DFT results

formula, symmetry, system, method, remark, result
bixbyite Dy₂O₃, -, "Dy-site Re, on the 8a site with 6 O neighbours at a mean 2.28 Å", DFT-HSE06, -, FWHM at 300 K of the luminescence from electron capture by a centre of charge +2 0.68 eV
short-circuited Rh(111)/Hf₀.₅Zr₀.₅O₂(111)/Rh(111) capacitor with the film in the ferroelectric Pca2_1 phase, -, "6 cation planes thick, ordered alloy, fcc Rh strained to fit the film, abrupt single-domain model, polarization counted from cubic fluorite, with 1 O added for each outermost cation at its top interface, at the top electrode", LDA on r²SCAN+rVV10 geometries, the same calculation in r2SCAN+rVV10 missed its lab check; includes any change in the interface's bonding, change in electron Schottky barrier height on polarization reversal (P away from minus toward the electrode) -0.15 eV
adsorbate-free Ti(0001), -, "Hf atom (in Cl2Hf; bonded to 2 Cl, and to 5 Ti of the surface) of reacted HfCl4 (split into Cl2Hf (on Ti) and 2 × Cl (on Ti)), coverage 0.84 per nm²", PBEsol ΔSCF on r²SCAN+rVV10 geometries, not checked against measurements; other products may be lower; less sure for a transition metal in a compound, EB(Hf 4f7/2) + Φ(adsorbate-free surface) − EB(Hf 4f7/2 of Hf bonded to 4 Cl in gas-phase HfCl₄) -4.72 eV
zinc-blende GaAs, F-43m, "N on As's site next to a vacancy of As, charge +1, C1 symmetry, local vibrational mode: the 3rd highest of 3", DFT-r2SCAN, the cell may be too small, "harmonic frequency ω 407 cm⁻¹; harmonic vibrational frequency (64-site supercell, single k-point) 398 cm⁻¹; harmonic LVM frequency (defect nitrogen as ¹⁵N instead of ¹⁴N) 394 cm⁻¹"
amorphous Ga-Zn oxide (Ga:Zn = 1:1), -, "O atom (bonded to 2 Ga and 2 Zn; 3.55 Å from the defect) at interstitial H (charge +1; as a hydroxyl; nearest metals Zn at 2.3 Å, Zn at 2.4 Å, Zn at 2.4 Å, Zn at 2.6 Å and Ga at 3.6 Å)", DFT-r2SCAN, such values missed their lab check; a learned potential made the glass, ¹⁷O quadrupole coupling C_Q (eQV_zz/h) 1.61 MHz; ηQ 0.54
"HfO₂:Nd (Pca2₁, 6.25% cation-site substitution, 1.56% of O sites vacant for charge balance)", -, "(001) film at 0% biaxial strain, one quasi-random Hf30Nd2O63 cell, uniform polarization reversal with the polar and spacer layers swapping roles", r²SCAN+rVV10, -, mean anion displacement relative to the cations 0.531 Å; effective anion charge averaged over the switching path -1.94 e
Cu_3 on clean distorted-cubic TaN(100), -, "lowest form found, unreacted with the surface", r²SCAN+rVV10, "this method missed its lab check; the slab's magnetism may be an artefact; a soft, vacancy-free slab, unlike the real crystal", binding energy per atom relative to isolated adatoms (positive = bound) 0.57 eV
"initially bare amorphous HfO₂, with O replaced by 2 Cl at 5.0 per nm²", -, "recoil ejection of HfCl4 from the surface, kick along the outward normal to the group HfCl4 as a whole with ligands that it shared with its neighbours, which has 1 Hf-O, 1 Hf-Cl and 1 Cl-Hf bonds to the surface and whose Hf lies 1.94 Å below the highest atom, 1.19 nm² cell at 0 K, one trajectory after a recoil of 2.581 eV", r²SCAN molecular dynamics, "may be off, as the trajectory didn't conserve energy well; a learned potential made the glass", net spin moment inside the atomic spheres of the HfCl₄ at 44.04 fs 0.00 μB; net spin moment inside the atomic spheres of the HfCl₄ at 104.04 fs 0.00 μB; net spin moment inside the atomic spheres of the HfCl₄ at 170.04 fs 0.00 μB; net spin moment inside the atomic spheres of the HfCl₄ at 254.04 fs 0.00 μB; net spin moment inside the atomic spheres of the HfCl₄ at 353.03 fs 0.00 μB; net spin moment inside the atomic spheres of the HfCl₄ at 458.03 fs 0.00 μB